Simulation summary

* InGaZnO$_4$ in the amorphous phase, O atom (bonded to 1 In, 1 Ga and 2 Zn; 3.94 Å from the defect) at an O vacancy (charge 0; the missing O was bonded to 1 In, 1 Ga and 1 Zn; nearest metals In at 1.6 Å, Ga at 1.6 Å, Zn at 2.7 Å, Zn at 3.1 Å and Ga at 3.4 Å): LAK on r²SCAN geometries (remark: such values missed their lab check; a learned potential made the glass; the sign means little, as η is near 1) ¹⁷O NMR quadrupolar coupling parameter C_Q -3.18 MHz